We ran DFT-PBE on Fe7Co (Im-3m) and found that its lattice parameter a is 5.688 Å.
When rhombohedral GeTe(11-20) (6.3 Å thick) is calculated with PET-MAD-S 1.6 (machine-learned potential), the surface energy is 0.45 J m-2.
As measured, MgO (Fm-3m) has a surface energy of 1.2 J/m² (single crystal, solid-vapour). When MgO(110) (13.4 Å thick) is calculated with SevenNet-l3i5 (machine-learned potential), the surface energy is 2.06 J m-2.
When CrMo$_{2}$N$_{3}$ (No. 155) is calculated with DFT-PBE, the theoretical energy band gap is 0.00 eV.